Computed values

Ag2MgO2 in P-3m1 | r2SCAN meta-GGA (remark: the magnetic order is undecided) | largest site-resolved magnetic moment 0.34 μ_B | μ_0M 0.15 T | magnitude of the spin polarization at the Fermi level 79 % | ferromagnetic stabilization energy relative to the lowest competing magnetic order 4 meV per magnetic atom
Ti3Fe2Co4GaGe2 in P3m1 | r2SCAN meta-GGA | largest site-resolved magnetic moment 1.47 μ_B | μ_0M 0.00 T | magnitude of the spin polarization at the Fermi level 0.00 %
In8Ga7MoF32 in P-1 | r2SCAN meta-GGA (remark: the magnetic order is undecided) | largest site-resolved magnetic moment 1.70 μ_B | μ_0M 0.05 T | ferromagnetic stabilization energy relative to the lowest competing magnetic order 0.0 meV per magnetic atom
PtRuO4 in Cmmm | r2SCAN meta-GGA | largest site-resolved magnetic moment 0.93 μ_B | μ_0M 0.00 T | magnitude of the spin polarization at the Fermi level 0.00 % | ferromagnetic stabilization energy relative to the lowest competing magnetic order -84 meV per magnetic atom
Co3O4(OH)2 in Pnma | r²SCAN+U | largest site-resolved magnetic moment 0.43 μ_B | μ_0M 0.00 T | ferromagnetic stabilization energy relative to the lowest competing magnetic order -5 meV per magnetic atom
Ti2AuN in P4/nmm | r2SCAN meta-GGA (remark: the magnetic order is undecided) | largest site-resolved magnetic moment 0.27 μ_B | μ_0M 0.09 T | magnitude of the spin polarization at the Fermi level 2 % | ferromagnetic stabilization energy relative to the lowest competing magnetic order 1 meV per magnetic atom
Co8UO4(SO4)7 in Cmm2 | r²SCAN+U | largest site-resolved magnetic moment 2.61 μ_B | μ_0M 0.00 T | ferromagnetic stabilization energy relative to the lowest competing magnetic order -6 meV per magnetic atom
linnaeite (Co3S4) | r2SCAN meta-GGA | largest site-resolved magnetic moment 2.00 μ_B | μ_0M 0.00 T | ferromagnetic stabilization energy relative to the lowest competing magnetic order -128 meV per magnetic atom
Cu5TaO6 in C2/c | r²SCAN+U+rVV10 | largest site-resolved magnetic moment 0.68 μ_B | μ_0M 0.00 T | ferromagnetic stabilization energy relative to the lowest competing magnetic order -1.4 meV per magnetic atom
La2CeNiO6 in P4/mmm | r²SCAN+U | largest site-resolved magnetic moment 1.59 μ_B | μ_0M 0.00 T | ferromagnetic stabilization energy relative to the lowest competing magnetic order -133 meV per magnetic atom
elpasolite Rb2NaFeF6 | r²SCAN+U | largest site-resolved magnetic moment 4.09 μ_B | μ_0M 0.00 T | ferromagnetic stabilization energy relative to the lowest competing magnetic order -1 meV per magnetic atom
GdAg2RhC16N12 in Pm | r²SCAN+rVV10 (remark: the magnetic order is undecided) | largest site-resolved magnetic moment 6.88 μ_B | μ_0M 0.17 T | ferromagnetic stabilization energy relative to the lowest competing magnetic order -1 meV per magnetic atom
Mn3TiN4 in Pm-3m | r2SCAN meta-GGA | largest site-resolved magnetic moment 3.36 μ_B | μ_0M 0.55 T | magnitude of the spin polarization at the Fermi level 1 % | ferromagnetic stabilization energy relative to the lowest competing magnetic order -63 meV per magnetic atom
RaIrO3 in Pnma | r2SCAN meta-GGA (remark: the magnetic order is undecided) | largest site-resolved magnetic moment 0.10 μ_B | μ_0M 0.04 T | magnitude of the spin polarization at the Fermi level 26 % | ferromagnetic stabilization energy relative to the lowest competing magnetic order 0.0 meV per magnetic atom
CaLa2O2 in I4/mmm | DFT (PBEsol) (remark: the magnetic order is undecided) | largest site-resolved magnetic moment 0.21 μ_B | μ_0M 0.00 T | magnitude of the spin polarization at the Fermi level 0.00 % | ferromagnetic stabilization energy relative to the lowest competing magnetic order 0.0 meV per magnetic atom
EuHfS3 in Pnma | r2SCAN meta-GGA | largest site-resolved magnetic moment 6.75 μ_B | μ_0M 0.00 T | ferromagnetic stabilization energy relative to the lowest competing magnetic order -5 meV per magnetic atom